DFT results

With MVS, we obtain for the (100) face of tetragonal Mg₄Bi₂N in I4/mmm, no. 139 (10.9 Å film) a computed VBM–CBM gap of 0.0 eV.
Calculations on the (110) face of cubic Cs₂LuAgF₆ in Fm3̄m, no. 225 (6.4 Å film) with N12-SX yield a computed VBM–CBM gap of 4.1 eV.
With r2SCAN, we obtain for the (010) face of triclinic Mn₂Fe₅ in P1̄, no. 2 (10.6 Å film) a computed VBM–CBM gap of 0.0 eV.
With HISS, we obtain for the (100) face of tetragonal AgZn₂GaS₄ in I4̄2m, no. 121 (13.7 Å film) a computed VBM–CBM gap of 2.8 eV.
Calculations on InGa4AlN6 in P3 with HSE06 yield a computed VBM–CBM gap of 3.0 eV.
Calculations on the (112̄0) face of rhombohedral Bi₂AsS in R3̄m, no. 166 (8.0 Å film) with HSE12s+SOC yield a computed VBM–CBM gap of 0.0 eV.
With HSE06, we obtain for monoclinic NiAg₂Cu₃Ir in Cm, no. 8 a computed VBM–CBM gap of 0.0 eV.
Calculations on the (100) face of orthorhombic ZrTi₂SiO₈ in Cmmm, no. 65 (9.5 Å film) with HISS yield a computed VBM–CBM gap of 3.8 eV.